| Compound | Space group | System | Functional | Remark | Result |
|---|---|---|---|---|---|
| wurtzite AlN | P63mc | S on N's site next to Ti on Al's site, in its lowest form at each charge | HSE06 | not checked against measurements | ε(+1/0) − E_VBM at ΔV/V = -1.5% (hydrostatic) 4.040 eV; ε(+1/0) − E_VBM at ΔV/V = +1.5% (hydrostatic) 3.984 eV; thermodynamic transition level ε(+1/0) relative to the valence band maximum under -2% biaxial strain in the (001) plane 4.183 eV; thermodynamic transition level ε(+1/0) relative to the valence band maximum under +2% biaxial strain in the (001) plane 3.813 eV; (+1/0) charge transition level above the VBM at -1% strain under uniaxial stress along [100], most favorable defect orientation 4.060 eV; (+1/0) charge transition level above the VBM at +1% strain under uniaxial stress along [100], most favorable defect orientation 3.986 eV |
| YF3(010) with one added YF3 unit | - | added Y atom (originally bonded to 6 F) carrying 3 hfac (the surface has 3 F fewer), 1.66 nm² cell | r2SCAN+rVV10 | - | Bader charge of the Y atom 2.36 e; summed ligand Bader charge -2.39 e; Y atom outward displacement 0.04 Å; shortest yttrium–surface bond length 2.23 Å; remaining back-bond count of the Y atom to the surface 3 |
| clean GaAs(110) slab | - | surface As atom (bonded to 2 Ga, and to O of the adsorbate; 1.2 Å above the adsorbate-free surface's top heavy atom) beside intact adsorbed O2, coverage 0.74 per nm² | r2SCAN ΔSCF on r2SCAN+rVV10 geometries | its lab check passed, but had no case like this; its calibration, in a metal, may not carry over; a bond of the surface opens | As 3d5/2 BE (vs. E_vac of the adsorbate-free surface, one-point calibration to experiment) 46.47 eV |
| Ge(100)-(2×1), with one OH and one H on each dimer, and every OH on the same side of the row | - | Cl atom (in Cl3Ti; bonded to Ti; one of 3 alike) of the adsorbed product of the step O-H* + TiCl4 → O-TiCl3* + HCl, coverage 0.78 per nm² | r2SCAN ΔSCF on r2SCAN+rVV10 geometries | its lab check passed, but had no case like this; the product may have lower forms | Cl 2p3/2 BE (vs. E_vac of the adsorbate-free surface, one-point calibration to experiment) 203.75 eV |
| amorphous indium-gallium oxide (1:1 In:Ga) | - | O atom (neighbours Ga at 1.83 Å (which has 3 O), In at 2.10 Å (6 O), In at 2.45 Å (6 O); 2.99 Å from the defect) at an O vacancy (charge +1; the missing O was bonded to 1 In and 2 Ga; nearest metals Ga at 1.6 Å, In at 2.1 Å, Ga at 2.8 Å, In at 3.4 Å and Ga at 3.5 Å) | LAK on r2SCAN geometries | not checked against measurements; a learned potential made the glass | one-third of the trace of the ¹⁷O hyperfine tensor -35.5 MHz; ¹⁷O hyperfine tensor eigenvalue closest to zero -20.5 MHz; intermediate-magnitude principal component of the oxygen-17 hyperfine interaction -21.0 MHz; principal value of A(¹⁷O) with the largest magnitude -65.1 MHz |
| Ta2AlC | No. 194 | N bound to the C vacancy, N next to 6 Ta, including the vacancy's formation, N taken from N2 gas, removed C referred to the pure element | PBEsol on rescaled r2SCAN geometries | not checked against measurements | dissolution energy neglecting zero-point vibrations -0.64 eV; E_sol incl. r2SCAN ZPE -0.62 eV |
| OH-terminated m-ZrO2(-111) (4.5 bridging OH nm⁻²) | - | surface Zr atom (bonded to 6 O, and to S of the adsorbate; 1.3 Å below the adsorbate-free surface's top heavy atom) beside intact adsorbed BuSH, coverage 0.75 per nm² | PBEsol ΔSCF on r2SCAN+rVV10 geometries | its lab check passed, but had no case like this; at best metastable, as a reacted form is lower; a bond of the surface opens; less sure for a transition metal in a compound | EB(Zr 3d5/2) − EB(substrate Zr 3d5/2) 0.13 eV |
| reaction IrCp(CO)2* + O* → Ir(cyclo[CCHCHCHCH])(CO)2* + OH* on Ir(100) | - | - | harmonic transition-state theory on optB88-vdW//rev-vdW-DF2 | the same calculation in rev-vdW-DF2 missed its lab check on barriers; an adsorbate's ring lies on the surface, and has nearly left its metal | log10 k_fwd (s⁻¹ per site, unit coverages) at 200 °C -2.1; log10 k_fwd (s⁻¹ per site, unit coverages) at 300 °C 0.6; log10 k_fwd (s⁻¹ per site, unit coverages) at 400 °C 2.4; log10 of the reverse rate constant in s⁻¹ at 300 °C, per site at unit coverages -5.1 |
| amorphous In-Ga oxide (In:Ga = 1:2) | - | O atom (bonded to 1 In and 2 Ga; 3.39 Å from the defect) at an O vacancy holding two H (charge 0; as two H on metals; the missing O was bonded to 1 In and 2 Ga; nearest metals Ga at 2.0 Å, Ga at 2.2 Å, In at 2.3 Å, Ga at 2.8 Å and Ga at 3.5 Å) | r2SCAN | such values missed their lab check; a learned potential made the glass | ¹⁷O quadrupole coupling constant (C_Q) 4.79 MHz; asymmetry ηQ of the quadrupole coupling tensor 0.68 |
| amorphous In-Zn oxide (In:Zn = 1:5) | - | O atom (bonded to 1 In and 3 Zn at 1.96 to 2.16 Å), defect-free, quenched sample 4 | HSE06 on r2SCAN geometries | such values missed their lab check; a learned potential made the glass | ¹⁷O quadrupole coupling constant (C_Q) -3.38 MHz |
| interstitial H in amorphous In2O3 (in cells of 150 atoms) | - | 150-atom sample no. 2, Fermi level at the conduction band minimum, against ½H2 | HSE06 (relaxed in HSE06) | a learned potential made the glass; the activation energy is too high, to judge by measurements on In-Ga-Zn oxides | E_f + Em (lowest formation energy, long-range migration barrier), q = +1 -0.38 eV |
| non-crystalline In–Ga–Zn oxide with [In]:[Ga]:[Zn] = 1:4:1 | - | O atom (bonded to 2 Ga and 1 Zn; 2.90 Å from the defect) at an O vacancy holding two H (charge 0; as two H on metals; the missing O was bonded to 1 In, 1 Ga and 1 Zn; nearest metals Ga at 1.7 Å, Zn at 2.1 Å, In at 2.3 Å, Ga at 3.3 Å and Ga at 3.7 Å) | HSE06 on r2SCAN geometries | such values missed their lab check; a learned potential made the glass | ¹⁷O quadrupole coupling constant (C_Q) 6.51 MHz |
| perovskite SrTiO3 with 2 Ca for Sr and 2 Zr for Ti in 8 formula units | - | one quasi-random cell, stress-free, space group P1 | HSE06 on r2SCAN+rVV10 geometries | not checked against measurements | theoretical energy gap 3.99 eV |
| reaction MoCpN(CO)* → MoCpN* + CO* on Mo(110) precovered with 10.7 O per nm² | - | 1.12 nm² cell | harmonic transition-state theory on r2SCAN+rVV10//rev-vdW-DF2 | the same calculation in rev-vdW-DF2 missed its lab check on clean surfaces' barriers; the layer rearranges into a higher form than its reference, and a lower one may exist; the layer has a lower arrangement that the search missed; the barrier may be far too high, as the path may not begin at the reactant's lowest pose | log10 kf(200 °C) in s⁻¹ -4.2; log10 kf(300 °C) in s⁻¹ -1.1; log10 kf(400 °C) in s⁻¹ 1.0 |
| rutile SnO2 | P42/mnm | Ga on Sn's site next to Nb on Sn's site, charge +1, spin 1/2, about Cs symmetry, nucleus: Sn with 6 O at 2.05 to 2.09 Å, 4.85 Å from the atom with the most spin, mean of 2 alike | HSE06 | the isotropic part lacks core polarization | smallest-magnitude principal value of the ¹¹⁹Sn hyperfine tensor 11.3 MHz; intermediate-magnitude principal component of the tin-119 hyperfine interaction 13.2 MHz; tin-119 hyperfine tensor eigenvalue with the largest absolute value 13.3 MHz |
| Sc in place of one Rh atom 4.3 Å below the Rh(111) surface | - | - | RPBE on rescaled rev-vdW-DF2 geometries | the same calculation in rev-vdW-DF2 missed its lab check on pure metals | reaction energy ΔE for host + Sc(s) → Sc-substituted host + Rh(s) -1.87 eV |
| MgO | No. 225 | Ni_Mg center, net spin 1 μB at charge +1 and 2 μB at charge 0 | DD-r2SCAN + one-dimensional multiphonon theory with HSE06 coupling | the carrier changes its orbital on the way; from an extrapolated curve; other routes probably dominate; such values missed their lab check badly, and real capture can be far faster | hole-capture cross section of the 0 charge state at room temperature, direct multiphonon process 8.6e-19 cm² |
| CH3CH2CCHCCHCH* → CHCHCCHC* + C2H5* on Co/Si-terminated CoSi2(110) | - | - | rev-vdW-DF2 | not checked against measurements | ΔEr (each adsorbed species calculated separately) 0.61 eV |
| cyclo[CH2CH2CH2CH2CH2CH](ads) → cyclo[CH2CH2CH2CH2CHCH](ads) + H(ads) over Si-terminated Mo5Si3 (110) | - | - | harmonic transition-state theory on RPBE//rev-vdW-DF2 | the barrier may be too low, as DFT didn't follow the whole path | log10 kf(200 °C) in s⁻¹ -1.1; log10 kf(300 °C) in s⁻¹ 1.3; log10 kf(400 °C) in s⁻¹ 3.0; log10 of the reverse rate constant in s⁻¹ at 300 °C, per site at unit coverages 0.6 |
| Mo occupying an interfacial Si site in the coincidence-matched Si-terminated CoSi2(111)/N-terminated WC-type TaN(0001) heterostructure | - | one solute atom per 0.86 nm², matched at 7:12 surface cells, rotated by 10.9°, TaN strained by -2.2% and -2.2% | r2SCAN | not checked against measurements; an idealized interface, with no sites tried inside the TaN; a lower structure may exist; the clean interface may be only metastable; the conductor would break within itself first; the fracture surfaces are metastable | ΔE_seg (substitutional site in bulk CoSi2 → TaN fracture surface, < 0 if bound) -0.61 eV |
| bare (010) β-Ga2O3 | - | surface Ga atom (bonded to 3 O, and to C of the adsorbate; 0.3 Å above the adsorbate-free surface's top heavy atom) beside reacted AlMe2(OiPr) (split into C4H10AlO (on Ga and O) and CH3 (on Ga)), coverage 0.73 per nm² | HSE06 ΔSCF on r2SCAN+rVV10 geometries | its lab check passed, but had no case like this; the surface is metastable, as it has a lower form; other products may be lower | EB(Ga 2p3/2) − EB(substrate Ga 2p3/2) -0.07 eV |
| the gas-phase protolysis Si(CH3)2(OCH3)2 + CH3OH → Si(CH3)(OCH3)3 + CH4 | - | - | PBE0-D3(BJ)//ωB97X-D3(BJ) | the same calculation in ωB97M-V missed its lab check on activation energies | enthalpy of activation at 298 K (singlet pathway, from separated reactants) 156.9 kJ/mol |
| amorphous gallium-zinc oxide (2:1 Ga:Zn) | - | O atom (bonded to 2 Ga and 1 Zn at 1.83 to 1.97 Å), defect-free, quenched sample 5 | r2SCAN | such values missed their lab check; a learned potential made the glass | ¹⁷O quadrupole coupling constant (C_Q) 5.10 MHz; asymmetry ηQ of the quadrupole coupling tensor 0.29 |
| H-decorated O vacancy close to the interface of GeO2 on Ge(001) | - | 0.4 Å into the amorphous GeO2 from interface 1 | r2SCAN | one site in one model; the passivant doesn't stay bonded at the defect; not checked against measurements | binding energy of H relative to a free H atom (positive if bound), charge state +2 before and after binding 1.90 eV; binding energy of H relative to a free H atom (positive if bound), charge state 0 before and after binding 2.27 eV; binding energy of H relative to a free H atom (positive if bound), charge state -1 before and after binding 2.95 eV; binding energy relative to an isolated H atom with the Fermi level at Ge midgap (positive = bound) 2.45 eV; dissociation energy to release a free H atom with the Fermi level at the CBM of Ge (positive if bound) 2.58 eV |